Q: What does rev-vdW-DF2 give for AlCl2 adsorbed on Mo(111)?
A: The shortest bond from adsorbate Al to surface Mo is 2.66 Å, the shortest bond from adsorbate Cl to surface Mo is 2.48 Å and the longest Al-Cl bond length within the adsorbate is 2.37 Å.